- orthorhombic Rh2Si (space group Pnma, No. 62), isostructural with Co2Si, axes chosen so that b < a < c, pulled parallel to [001], only the axial stress nonzero: DFT (r2SCAN) separation of the rhodium–silicon neighbours most extended by the load at 0% applied tensile strain 2.471 Å, separation of the rhodium–silicon neighbours most extended by the load at 1% applied tensile strain 2.493 Å, separation of the rhodium–silicon neighbours most extended by the load at 2.5% applied tensile strain 2.526 Å, separation of the rhodium–silicon neighbours most extended by the load at 5% applied tensile strain 2.587 Å, separation of the rhodium–silicon neighbours most extended by the load at 7.5% applied tensile strain 2.661 Å, separation of the rhodium–silicon neighbours most extended by the load at 10% applied tensile strain 2.761 Å